First-principles data

Crystal; Space group; System; Functional; Remark; Result
Mg2PCl; R3m; -; GGA-PBEsol; doubtful: the gap is so narrow that the bands may be inverted; hole mass (harmonic mean over directions) 0.308 m_e
CdI2-type magnesium bromide; P-3m1; +1% biaxial (0001) strain at constant perpendicular cell length; PBE+D3(BJ); -; "lowest optical phonon at the zone centre (negative if imaginary) 93.23 cm⁻¹; mean electronic relative permittivity 3.392"
SnMnAg2O4; Pc; -; PBE+U; -; formation energy -1.3 eV/atom
HfWO5; I4mm; -; revPBE; doubtful: it includes the strain energy of another functional's geometry; formation energy -2.4 eV/atom